Computed values

We ran DFT-r2SCAN on Ni2GaS3 (Cc) and found that its largest atomic moment is 1.03 μB, its magnetisation is 0.00 T, its size of the spin polarisation at Fermi level is 0.00 % and its lead of parallel spins over the best other order is -5 meV per magnetic atom.

When manganese(II) hexacyanoosmate(II) (P-31m) is calculated with DFT-r2SCAN, the largest atomic moment is 4.23 μB, the magnetisation is 0.00 T and the lead of parallel spins over the best other order is -12 meV per magnetic atom.

We ran r2SCAN+U+rVV10 on dicesium manganese tetrachloride (I4/mmm) and found that its largest atomic moment is 4.47 μB, its magnetisation is 0.00 T and its lead of parallel spins over the best other order is -27 meV per magnetic atom. Experimentally, it has an ordered moment of 4.9 μB (α (low-temperature, K2NiF4 type), for Mn, 4.2 K, neutron diffraction).

We ran r2SCAN+rVV10 on Nb3WSe8 (Cm) (remark: the magnetic order is undecided) and found that its largest atomic moment is 0.47 μB, its magnetisation is 0.04 T, its size of the spin polarisation at Fermi level is 90 % and its lead of parallel spins over the best other order is 1 meV per magnetic atom.

We ran DFT-HSE06 on V3Si2O8 (Cmce) and found that its largest atomic moment is 2.04 μB, its magnetisation is 0.00 T and its lead of parallel spins over the best other order is -107 meV per magnetic atom.

We ran DFT-r2SCAN on FeCoSi (Pnma) and found that its largest atomic moment is 2.61 μB, its magnetisation is 1.21 T, its size of the spin polarisation at Fermi level is 46 % and its lead of parallel spins over the best other order is 41 meV per magnetic atom.

We ran r2SCAN+U on RuW7Si16O48 (C2) (remark: the magnetic order is undecided) and found that its largest atomic moment is 0.95 μB, its magnetisation is 0.16 T and its lead of parallel spins over the best other order is -16 meV per magnetic atom.

We ran DFT-r2SCAN on Ba3Ir2O7 (I4/mmm) and found that its largest atomic moment is 0.36 μB, its magnetisation is 0.00 T, its size of the spin polarisation at Fermi level is 0.00 % and its lead of parallel spins over the best other order is -6 meV per magnetic atom.

When clinopyroxene SrMnGe2O6 is calculated with r2SCAN+U, the largest atomic moment is 4.25 μB, the magnetisation is 0.00 T and the lead of parallel spins over the best other order is -5 meV per magnetic atom.

When Mn5Al (P-3m1) is calculated with DFT-r2SCAN, the largest atomic moment is 3.75 μB, the magnetisation is 0.48 T, the size of the spin polarisation at Fermi level is 8 % and the lead of parallel spins over the best other order is -173 meV per magnetic atom.

We ran DFT-r2SCAN on Mn2ScO4 (Imma) and found that its largest atomic moment is 3.89 μB, its magnetisation is 0.00 T and its lead of parallel spins over the best other order is -54 meV per magnetic atom.

We ran DFT-r2SCAN on cubic perovskite SrWO3 and found that its largest atomic moment is 0.53 μB, its magnetisation is 0.00 T, its size of the spin polarisation at Fermi level is 0.00 % and its lead of parallel spins over the best other order is -13.7 meV per magnetic atom.

We ran DFT-r2SCAN on Sc4Fe4Ge7 (I4/mmm) and found that its largest atomic moment is 2.34 μB, its magnetisation is 0.00 T, its size of the spin polarisation at Fermi level is 0.00 % and its lead of parallel spins over the best other order is -41 meV per magnetic atom.

We ran r2SCAN+rVV10 on In31RuTe16S32 (Cm) (remark: the magnetic order is undecided) and found that its largest atomic moment is 0.47 μB, its magnetisation is 0.00 T and its lead of parallel spins over the best other order is 0.0 meV per magnetic atom.

We ran DFT-r2SCAN on Ba5V5O14 (P-3m1) and found that its largest atomic moment is 1.66 μB, its magnetisation is 0.03 T and its lead of parallel spins over the best other order is -4 meV per magnetic atom.

We ran vdW-DF3-opt2 on FeMo7S16 (P-6m2) (remark: the magnetic order is undecided) and found that its largest atomic moment is 1.78 μB, its magnetisation is 0.06 T, its size of the spin polarisation at Fermi level is 100 % and its lead of parallel spins over the best other order is -1 meV per magnetic atom.